First-principles data

Within RPBE//rev-vdW-DF2, the reaction CH₂CHCH(CH₂)O* + O* → CH₂CH(O)CHCH* + OH* on the Mo(110) surface (remark: not checked against measurements) is found to have an energy of reaction with all species adsorbed separately of 0.52 eV. The reaction Si-Si + HF → Si-F + H-Si of one molecule with one Si-Si bond in Si40C44H60 model of a-SiC:H at 42 at% H (at one representative 2.48 Å bond, attacked Si coordinated to 3 C and 1 Si, leaving Si coordinated to 3 C and 1 Si at 99°, 107° and 110° to that bond) was studied in PBE0-D3(BJ) on r2SCAN+rVV10 geometries (remark: the same calculation in r2SCAN+rVV10 missed its lab check on reaction energies; the glass is a bond-switching model), where its reaction energy relative to the gas-phase molecule and the pristine glass (negative = exothermic) equals 0.26 eV. the formation of NH* and C* from CNH* on the Si-terminated (011) facet of RhSi in the MnP structure (axis convention b < a < c) was studied in optB88-vdW//rev-vdW-DF2 (remark: not checked against measurements), where its energy of reaction with all species adsorbed separately equals 1.32 eV. Within optB88-vdW//rev-vdW-DF2, the reaction Al(CH3)2Cl* + RuF5* → Al(CH3)2ClF* + RuF4* on Al-terminated RuAl(100) (remark: this method puts whole depositions too far uphill) is found to have an energy of reaction with all species adsorbed separately of -2.19 eV. the reaction Mo(N(CH3)2)3(NH2)* → Mo(N(CH3)2)3* + NH2* on Mo/N-terminated β-Mo2N(001) was studied in optB88-vdW//rev-vdW-DF2 (remark: this method puts whole depositions too far uphill), where its energy of reaction with all species adsorbed separately equals -0.38 eV. Within rev-vdW-DF2//r2SCAN+rVV10, the reaction O-Sn(NMe2)3* + O3 → O-Sn(NMe2)2(NMeCH2-OOOH)* (oxidant's insertion; following O-H* + Sn(NMe2)4 → O-Sn(NMe2)3* + HNMe2; the grafted Sn is bonded to one O of the surface) on alpha-cristobalite SiO₂ (101) surface, single silanol coverage 4.9 /nm² (in-plane supercell area 1.63 nm²) (remark: not checked against measurements) is found to have a product energy referenced to the separated reactants of -2.18 eV and a reaction energy at the most stable site found, from separated reactants to product of -2.42 eV. The reaction [C6H6N]* + Ru(cymene)(chd) → [C6H6N]Ru(cymene)* + chd (Ru(cymene)(chd) = (1,3-cyclohexadiene)(p-cymene)ruthenium) at a full inhibitor layer of aniline (bound by aniline → C6H6N* + ½ H2; 1.9 per nm²), less one molecule per cell, on clean Ru(0001) (in-plane cell area 1.57 nm²) was studied in optB88-vdW//r2SCAN+rVV10 (remark: not checked against measurements), where its ΔE_rxn (separated reactants → adsorbed products) equals -1.66 eV. the reaction CpH* → (Cp)* + H* on Si-terminated PtSi(011) (axes b < a < c) was studied in r2SCAN+rVV10//rev-vdW-DF2 (remark: not checked against measurements), where its energy of reaction with all species adsorbed separately equals 0.27 eV. The etch step (*Cl)2(*O)3AlCl → the surface without it + AlCl3(g) (AlCl3 leaving; once the site has reacted with 3 HCl) on clean (0001) facet of α-Al₂O₃ (1.37 nm² slab cell) was studied in rev-vdW-DF2//r2SCAN+rVV10 (remark: not checked against measurements), where its energy of reaction with the products at infinite separation equals 5.50 eV. The reaction Ru(tmm)(CO)3 → Ru(tmm)(CO)2* + CO* (Ru(tmm)(CO)3 = tricarbonyl(trimethylenemethane)ruthenium) at a full inhibitor layer of diethyl sulfide (bound by Et2S → C4H9S* + ½ H2; 2.7 per nm²) on bare Cu(111) (1.48 nm² cell) was studied in optB88-vdW//r2SCAN+rVV10 (remark: not checked against measurements; the inhibitors move aside, over an unknown barrier), where its ΔE_rxn (separated reactants → adsorbed products) equals 0.75 eV. Within rev-vdW-DF2, CH₃CH₂C(a) → CH₃CHC(a) + H(a) on the Si-terminated (110) face of Mo₃Si (remark: not checked against measurements) is found to have an energy of reaction with all species adsorbed separately of 0.19 eV. CCHCHCHC* → CHCHCHC* + C* on Rh(111) was studied in r2SCAN+rVV10//rev-vdW-DF2 (remark: not checked against measurements; the slab's lower magnetic state isn't used), where its energy of reaction with all species adsorbed separately equals 0.44 eV.